r2SCAN gives C in place of O close to the boundary between an amorphous Al2O3 film and the underlying bixbyite-structure In2O3(001) (distance to interface 1: 6.2 Å, bixbyite In2O3 side) (remark: one site in one model; includes a wider rearrangement of the stack; an unsure charge correction; its depth differs with its charge; the same calculation in HSE06 missed its lab check) an ε(+6/+2) − E_VBM of bixbyite In2O3 of 1.55 eV.